First-principles data

According to DFT (LDA), La2Co4SiGeN2 (Amm2) (remark: doubtful: it includes the strain energy of another functional's geometry) has a mixing enthalpy with respect to Cmcm LaCo2GeN and Cmcm LaCo2SiN of -0.135 meV per atom.